First-principles data

r²SCAN+rVV10 run on S13V7 (P-1, #2) finished: energy of formation = -1.1 eV per atom
r²SCAN+rVV10 run on O8Ru3Sr2 (C2/m, #12) finished: energy of formation = -1.8 eV per atom
HSEsol run on Ag8CdIIn7S7Te8 (P1, #1) finished: energy of formation = -0.4 eV per atom
r²SCAN+rVV10 run on InMoNbO7 (P21/m, #11) finished: energy of formation = -2.3 eV per atom
r²SCAN+rVV10 run on Ir2SSnTe2 (P21/c, #14) finished: energy of formation = -0.4 eV per atom
DFT-r2SCAN run on Ag9Au17Gd (Cm, #8) finished: energy of formation = -0.1 eV per atom
DFT-r2SCAN run on PdPt2Si (Pnma, #62) finished: energy of formation = -0.6 eV per atom
r²SCAN+U run on BLa24O48V7 (Pm, #6) finished: energy of formation = -3.5 eV per atom
DFT-r2SCAN run on N40Y17Zr20 (R3m, #160) finished: energy of formation = -1.9 eV per atom
r²SCAN+U+rVV10 run on CsCu2Gd3O6 (R-3m, #166) finished: energy of formation = -2.7 eV per atom
DFT-r2SCAN run on Ga4SeS3 (P63/mmc) finished: energy of formation = -0.8 eV per atom
DFT-r2SCAN run on Nd4C3O4 (P-1) finished: energy of formation = -2.2 eV per atom
DFT-r2SCAN run on As8PtSi7V8 (P-4m2, #115) finished: energy of formation = -0.4 eV per atom
DFT-r2SCAN run on Ge4Ni17Si3Ti6 (Fmm2, #42) finished: energy of formation = -0.6 eV per atom
DFT-r2SCAN run on BiPtSb (P213, #198) finished: energy of formation = -0.4 eV per atom
DFT-r2SCAN run on MgN2Ti (R-3m, #166) finished: energy of formation = -1.6 eV per atom
DFT-r2SCAN run on MoTi (Pm-3m, #221) finished: energy of formation = 0.0 eV per atom
HSEsol run on K3BiCl6 (P21/c) finished: energy of formation = -1.7 eV per atom
DFT-r2SCAN run on Pd2Sn (Pnma, #62) finished: energy of formation = -0.5 eV per atom
DFT-r2SCAN run on Ca8F48Pa7Te (I4mm, #107) finished: energy of formation = -4.0 eV per atom
DFT-r2SCAN run on Zr36TiAl17C18 (P-6m2) finished: energy of formation = -0.7 eV per atom
DFT-r2SCAN run on BeMgTe2 (Pna21, #33) finished: energy of formation = -0.7 eV per atom
DFT-r2SCAN run on Ru2HfGa (R-3m) finished: energy of formation = -0.6 eV per atom
r²SCAN+rVV10 run on Be6Br13Na (R-3, #148) finished: energy of formation = -1.1 eV per atom